{"compound": "In₈Au₃La₃", "space_group": "C2/m, No. 12", "method": "r2SCAN meta-GGA", "average Bader charge of La [e]": 1.45, "average Bader charge of Au [e]": -1.18, "average Bader charge of In [e]": -0.10}
{"compound": "PdScY₂O", "space_group": "P4/mmm, No. 123", "method": "r2SCAN meta-GGA", "average Bader charge of Y [e]": 1.50, "average Bader charge of Sc [e]": 1.28, "average Bader charge of Pd [e]": -2.71, "average Bader charge of O [e]": -1.58}
{"compound": "Sn₃PdRu₂Mg₃", "space_group": "P6̄2m, No. 189", "method": "r2SCAN meta-GGA", "average Bader charge of Mg [e]": 1.58, "average Bader charge of Ru [e]": -1.19, "average Bader charge of Pd [e]": -1.87, "average Bader charge of Sn [e]": -0.16}
{"compound": "CrLaTeO₆", "space_group": "P3̄1c, No. 163", "method": "r2SCAN+U", "average Bader charge of La [e]": 2.32, "average Bader charge of Cr [e]": 1.89, "average Bader charge of Te [e]": 3.42, "average Bader charge of O [e]": -1.27}
{"compound": "Cu₄PtY", "space_group": "F4̄3m, No. 216", "method": "r2SCAN meta-GGA", "average Bader charge of Y [e]": 1.72, "average Bader charge of Pt [e]": -1.08, "average Bader charge of Cu [e]": -0.16}
{"compound": "TaCs₅O₄Cl₂", "space_group": "Amm2, No. 38", "method": "r2SCAN+rVV10", "average Bader charge of Cs [e]": 0.85, "average Bader charge of Ta [e]": 2.73, "average Bader charge of O [e]": -1.32, "average Bader charge of Cl [e]": -0.84}
{"compound": "SnBr2", "space_group": "Pnma", "method": "r2SCAN+rVV10", "average Bader charge of Sn [e]": 1.19, "average Bader charge of Br [e]": -0.59}
{"compound": "Pd₃Ca₅", "space_group": "I4/mcm, No. 140", "method": "r2SCAN meta-GGA", "average Bader charge of Ca [e]": 1.25, "average Bader charge of Pd [e]": -2.07}